DFT results

- Pd2RhAl (P4/mmm): HSE formation energy -0.62 eV per atom
- Rb2PbSb2 (Ibam), on the lattice of Cs2PbSb2: HISS calculated electronic band gap 1.06 eV
- AgTlSTe (I2_12_12_1): GGA-PBEsol Hill shear modulus 12.37 GPa, VRH Young's modulus 34.06 GPa, Poisson's ratio (Voigt–Reuss–Hill average) 0.377, longitudinal sound velocity vl (polycrystalline) 3.047 km s⁻¹, transverse elastic wave velocity in the polycrystal 1.356 km s⁻¹, Debye temperature from elastic wave velocities 148.1 K
- HgZnS2 (P3m1): GGA-PBEsol CBM effective mass 0.06 m_0
- VW (Fd-3m), +0.75% biaxial strain in the (111) plane: WC electronic density of states near the Fermi level (within about 0.2 eV) 0.913 states/eV per atom, average electron speed at the Fermi level 5.048 10⁵ m/s
- InGaAl3As5 (Imm2): r²SCAN formation energy -0.54 eV per atom
- MoAlB4 (P6/mmm): MACE-MPA-0 (machine-learned potential) formation energy -0.22 eV per atom
- Sr3AlO (Pm-3m), fixed Sr3InO cell: LDA minimum optical phonon frequency ω_min at the Γ point (imaginary modes negative) 83.12 cm-1
- CClN (Pmmn): HSE06+D3 minimum optical phonon frequency ω_min at the Γ point (imaginary modes negative) 59.28 cm-1
- YIn3O6 (R3): MACE-MPA-0 (machine-learned potential) atomic volume 13.7 Å³/atom
- V2S3Se (Pm): PBEsol+DMFT calculated electronic band gap 0.00 eV
- In3PAs2 (Pmm2): GFN1-xTB (tight binding) minimum optical phonon frequency ω_min at the Γ point (imaginary modes negative) 14.24 cm-1
- Ru2Rh4In5Ga (I4mm), +2% uniaxial strain along [110]: r2SCAN+rVV10 calculated electronic band gap 0.00 eV
- Al4AsS3 (I4/mmm), +3.6% uniaxial strain along [001]: r2SCAN+rVV10 atomic volume 17.5 Å³/atom
- SrPtSi2 (R-3m): GGA-PBEsol ρ(300 K) 22.0 micro-ohm cm
- K4AuCl3 (Pm-3m): HSE formation energy -1.59 eV per atom
- V3IrGeSi3 (R3): r²SCAN formation energy -0.44 eV per atom
- Pd2B (Pnnm), +2% strain along [001], no Poisson relaxation: HSEsol calculated electronic band gap 0.00 eV
- Ba2SrCaS4 (Cmmm): GW (G0W0@r2SCAN) calculated electronic band gap 3.90 eV
- Pt5Se6Te4 (P3m1), +0.75% uniaxial strain along [11-20]: HSEsol electronic density of states near the Fermi level (within about 0.4 eV) 0.256 states/eV per atom
- Sr2NiI6 (C2/m): rVV10 B0 23 GPa
- TaMo2VSi4 (Pmm2): PET-MAD-S 1.6 (machine-learned potential) (remark: doubtful: it relaxed to a cell whose proportions differ from the given one's by over 8%) Hill shear modulus 72.16 GPa, VRH Young's modulus 191.5 GPa, Poisson's ratio (Voigt–Reuss–Hill average) 0.327, longitudinal sound velocity vl (polycrystalline) 6.025 km s⁻¹, transverse elastic wave velocity in the polycrystal 3.055 km s⁻¹, Debye temperature from elastic wave velocities 419.1 K
- SrLaPt2Sb2 (P-3m1): r²SCAN calculated electronic band gap 0.00 eV
- Sn2O3 (tin sesquioxide) (R-3), under biaxial strain of +1.2% in the (0001) plane: LDA (remark: doubtful: it relaxed to a cell whose proportions differ from the given one's by over 8%; without LO-TO splitting) ω_max(Γ) 602 cm-1